DFT-HSE06 gives SrCaF4 [P4/mmm] (remark: doubtful: it includes the strain energy of another functional's geometry) an enthalpy of mixing ΔH_mix from the Fm-3m end members CaF2 and SrF2 of 15.05 meV/atom.